r²SCAN with HSE06 band edges gives Mo2N on α-Ga2O3(0001) (remark: this method failed its lab check) an electron barrier of 1.27 eV and a hole barrier of 3.36 eV.

r²SCAN with hybrid band edges gives In2AsP covered by HfO2 (remark: a learned potential made the glass; this method failed its lab check) an electron barrier of 2.99 eV and a hole barrier of 2.499 eV.

r²SCAN+rVV10 with HSE06 band edges predicts that I4/mmm Mn3Ga(001) on F-43m ZnTe(100) (remark: this method failed a lab check: a barrier's change between two metals on one substrate) has an electron barrier of 1.59 eV and a hole barrier of 0.44 eV.

r²SCAN with HSE06 band edges predicts that the interface between PdCu3 and GaN (10-10) (remark: this method failed its lab check) has an electron barrier of 1.55 eV and a hole barrier of 1.60 eV.

r²SCAN with HSE06 band edges gives the interface between AuCu and β-Ga2O3 (001) (remark: this method failed its lab check) an electron barrier of 1.42 eV and a hole barrier of 2.76 eV.

r²SCAN+rVV10 with HSE06 band edges predicts that rhombohedral HgIn (11-20) on top of tetragonal YPO4 (100) (remark: this method failed a lab check: a barrier's change between two metals on one substrate) has an electron barrier of 3.15 eV and a hole barrier of 4.72 eV.

DFT-r2SCAN predicts that In in place of Ge at the interface of NiGe(010) on Ge(001) (1.55×10¹⁴ per cm²) (remark: the Fermi level reaches a band edge; an idealized interface; this method failed its lab check) has an electron barrier of 0.38 eV and a hole barrier of -0.02 eV.

r²SCAN+rVV10 with HSE06 band edges predicts that cubic YSe (100) on top of tetragonal PbTiO3 (100) (remark: this method failed a lab check: a barrier's change between two metals on one substrate) has an electron barrier of 0.03 eV and a hole barrier of 2.83 eV.